Crystal; System; Theory; Remark; dTS(Mo-F), breaking bond [Å]; Magnitude of the imaginary vibrational wavenumber at the saddle point, slab kept rigid [cm⁻¹]; net QTAIM charge on the adsorbate in the transition state [e]; ZPE correction to Ea,fwd [eV]
reaction MoF6* → MoF5* + F* on Si-terminated Mo3Si(110) precovered with 5.9 CH3 per nm²; cell cross-section 1.35 nm^2; rev-vdW-DF2; "the layer rearranges into a higher form than its reference, and a lower one may exist; DFT didn't follow the whole path"; 3.67; 55; -1.86; 0.02
loss of one F atom from adsorbed MoOF4 to the Mo(110) surface, leaving MoOF3* and F*, at a hydrogen precoverage of 10.7 atoms per nm²; cell cross-section 1.12 nm^2; rev-vdW-DF2; the saddle is mainly another motion than the bond's breaking; 3.25; 155; -1.92; -0.03